First-principles data

Crystal	Space group	Functional	Formation enthalpy [eV atom⁻¹]
FrRbK2Br3Cl	Pm, #6	MS1	-1.94
Ta2V4RhNi	Pm, #6	r²SCAN	-0.21